Calculated properties

1. SrCr10O15 [Cmce]: r2SCAN largest atom-resolved magnetic moment 2.65 μB, μ$_{0M}$ 0.00 T, magnitude of the spin polarization at the Fermi level 0.00 %, min(E$_{non}$-FM) − E$_{FM}$ -85 meV per magnetic atom
2. Ti$_{4}$Al$_{3}$ [I4/mmm]: r2SCAN+rVV10 largest atom-resolved magnetic moment 0.68 μB, μ$_{0M}$ 0.00 T, magnitude of the spin polarization at the Fermi level 0.00 %, min(E$_{non}$-FM) − E$_{FM}$ -33 meV per magnetic atom
3. Zr$_{2}$Ni$_{3}$ [Cmcm]: r2SCAN largest atom-resolved magnetic moment 0.38 μB, μ$_{0M}$ 0.00 T, magnitude of the spin polarization at the Fermi level 0.00 %, min(E$_{non}$-FM) − E$_{FM}$ -4 meV per magnetic atom
4. CrTi$_{2}$O$_{5}$ [P$\bar{1}$]: r2SCAN+U largest atom-resolved magnetic moment 2.44 μB, μ$_{0M}$ 0.00 T, min(E$_{non}$-FM) − E$_{FM}$ -12 meV per magnetic atom
5. Hf$_{2}$Mn$_{3}$Ni [R$\bar{3}$m]: r2SCAN largest atom-resolved magnetic moment 3.13 μB, μ$_{0M}$ 0.97 T, magnitude of the spin polarization at the Fermi level 8 %, min(E$_{non}$-FM) − E$_{FM}$ 14 meV per magnetic atom
6. Sm$_{3}$CoGa$_{2}$ [Pnma]: r2SCAN (remark: 4f moments left out) largest atom-resolved magnetic moment 1.40 μB, μ$_{0M}$ 0.00 T, magnitude of the spin polarization at the Fermi level 0.00 %, min(E$_{non}$-FM) − E$_{FM}$ -17 meV per magnetic atom
7. TiPd$_{2}$Al$_{3}$ [P$\bar{3}$m1]: r2SCAN largest atom-resolved magnetic moment 0.92 μB, μ$_{0M}$ 0.00 T, magnitude of the spin polarization at the Fermi level 0.00 %, min(E$_{non}$-FM) − E$_{FM}$ -38 meV per magnetic atom
8. Pt$_{2}$V$_{8}$O$_{15}$ [C2/c]: r2SCAN largest atom-resolved magnetic moment 1.42 μB, μ$_{0M}$ 0.62 T, min(E$_{non}$-FM) − E$_{FM}$ 4 meV per magnetic atom
9. ErMnO3 [Pnma]: r2SCAN (remark: 4f moments left out) largest atom-resolved magnetic moment 3.23 μB, μ$_{0M}$ 0.00 T, min(E$_{non}$-FM) − E$_{FM}$ -6 meV per magnetic atom
10. NaCuMg$_{3}$V$_{3}$O$_{12}$ [C2/c]: r2SCAN+U largest atom-resolved magnetic moment 0.64 μB, μ$_{0M}$ 0.00 T, min(E$_{non}$-FM) − E$_{FM}$ -0.6 meV per magnetic atom
11. FeCoSi [Pnma]: r2SCAN largest atom-resolved magnetic moment 2.60 μB, μ$_{0M}$ 1.20 T, magnitude of the spin polarization at the Fermi level 46 %, min(E$_{non}$-FM) − E$_{FM}$ 41 meV per magnetic atom
12. FePt2Cu [P4/mmm]: r2SCAN largest atom-resolved magnetic moment 3.50 μB, μ$_{0M}$ 0.00 T, magnitude of the spin polarization at the Fermi level 0.00 %, min(E$_{non}$-FM) − E$_{FM}$ -142 meV per magnetic atom
13. SrRu$_{3}$O$_{9}$ [C2/m]: r2SCAN largest atom-resolved magnetic moment 0.96 μB, μ$_{0M}$ 0.00 T, magnitude of the spin polarization at the Fermi level 0.00 %
14. PbTh$_{2}$N$_{2}$ [I4/mmm]: r2SCAN (remark: the magnetic order is undecided) largest atom-resolved magnetic moment 0.21 μB, μ$_{0M}$ 0.00 T, magnitude of the spin polarization at the Fermi level 0.00 %, min(E$_{non}$-FM) − E$_{FM}$ -2 meV per magnetic atom
15. Fe3Co [P-6m2]: r2SCAN largest atom-resolved magnetic moment 2.84 μB, μ$_{0M}$ 2.49 T, magnitude of the spin polarization at the Fermi level 73 %, min(E$_{non}$-FM) − E$_{FM}$ 45 meV per magnetic atom; vs expt.: Fe3Co (phase not stated): saturation magnetisation 2.504 T (298 K)
16. Ni$_{4}$TiGeO$_{8}$ [F$\bar{4}$3m]: HSE06 largest atom-resolved magnetic moment 1.71 μB, μ$_{0M}$ 0.00 T, min(E$_{non}$-FM) − E$_{FM}$ -1 meV per magnetic atom